Computed values

| Crystal | System | Functional | Remark | avg. ICOHP (Hf–O back bonds, intact), before modification, surface Hf binding 1 added Cl [eV] | avg. ICOHP (Hf–O back bonds, intact), after modification, surface Hf bound to 1 added Cl [eV] |
|---|---|---|---|---|---|
| otherwise bare amorphous HfO2 slab carrying 5.0 adsorbed HCl per nm² | 1.20 nm² surface cell | r2SCAN+rVV10 | a rebuilt layer, which a real surface needn't reach; from a provisional projection; one patch of a glass that a learned potential made | -5.31 | -4.49 |